DFT results

| compound | symmetry | case | method | remark | result |
|---|---|---|---|---|---|
| Sc3AsTe | P21/m | - | r2SCAN+rVV10 | - | heat of formation -1.21 eV per atom |
| Tl2GeF6 | Fm-3m | (110) surface plane, 6.0 Å film | HSE | - | conduction band minimum below the vacuum level 2.47 eV |
| MgSc2O | R3m | - | HSE | doubtful: it includes the strain energy of another functional's geometry | heat of formation -1.47 eV per atom |
| ZrTiNi2Ge2 | R3m | (11-20) surface plane, 8.1 Å film | r²SCAN | - | average nearest-neighbor distance ⟨dNN⟩ 2.396 Å; film thickness (nucleus to nucleus) 6.189 Å; smallest interatomic separation 2.344 Å |